## Hf2SeS3 (space group P-3m1)
r2SCAN+rVV10 results
Hf 5d orbital occupancy per atom: 2.6
Se 4p orbital occupancy per atom: 4.5
DOS-weighted average of E − E<sub>VBM</sub> over occupied Se 4p states: -2.19 eV
S 3p orbital occupancy per atom: 4.6
DOS-weighted average of E − E<sub>VBM</sub> over occupied S 3p states: -2.67 eV

## Ta-Ni-Al compound Ta<sub>2</sub>NiAl (space group P4mm)
r2SCAN results
remark: metallic, and in good metals electrons carry most of the heat
Pugh's ratio B/G: 3.01
longitudinal speed of sound: 4.76 km s⁻¹
speed of sound (transverse waves): 2.28 km s⁻¹
v<sub>m</sub>: 2.57 km s⁻¹
θ<sub>D</sub>: 309 K
minimum lattice thermal conductivity κ<sub>min</sub>: 0.85 W/(m·K)

## Y-Ni-Pt compound Y<sub>3</sub>NiPt<sub>2</sub> (space group P2<sub>1</sub>/m)
r2SCAN results
elastic stiffness constant C<sub>11</sub>: 143 GPa
elastic stiffness constant C<sub>12</sub>: 97.7 GPa
elastic stiffness constant C<sub>13</sub>: 67.4 GPa
elastic stiffness constant C<sub>22</sub>: 133 GPa
elastic stiffness constant C<sub>23</sub>: 89.7 GPa
elastic stiffness constant C<sub>33</sub>: 119 GPa

## Hf-Mn-Fe compound HfMnFe<sub>4</sub> (space group F-43m)
r2SCAN results
absorptive part of the interband relative permittivity at 3 eV: 15
absorptive part of the interband relative permittivity at 5 eV: 9.6